Simulation summary

When In₂Ga₃Y₃N₈ (P2/m) is calculated with LDA (remark: doubtful: it includes the strain energy of another functional's geometry), the enthalpy of formation is -1.05 eV per atom.

When ScHf₃As₂ (P-4m2) is calculated with PET-OMat-S (machine-learned potential), the Hill-averaged shear modulus G_H is 48.70 GPa, the isotropic Young's modulus in the Voigt–Reuss–Hill (VRH) scheme is 128.5 GPa, the C11 is 156.6 GPa, the C12 is 100.4 GPa, the C13 is 83.78 GPa and the C33 is 225.0 GPa.